| Compound | Symmetry | Case | Theory | Result |
|---|---|---|---|---|
| cubic Nb₆CuPb | Pm3̄ | - | HSE06 hybrid DFT | density of states within about 0.4 eV of the Fermi level 0.937 states/eV per atom; energy of mixing from Nb3Cu and Nb3Pb in the Pm-3n structure 63.08 meV/atom |
| tetragonal La₂Pt₃AgSn₄ | P4̄m2 | - | r2SCAN-L | density of states within about 0.4 eV of the Fermi level 0.460 states/eV per atom |
| monoclinic Ir₂Ni₈Zn | C2/m | Ag_Ir, 1/6 substitution | r2SCAN meta-GGA | density of states within about 0.4 eV of the Fermi level 1.015 states/eV per atom; spin polarisation near the Fermi level -49.79 %; largest spin moment on one atom 0.743 μB |
| tetragonal Ru₂RhAl₃ | P4/mmm | Ag_Rh, 1/4 substitution | HSE06 hybrid DFT | density of states within about 0.4 eV of the Fermi level 0.307 states/eV per atom |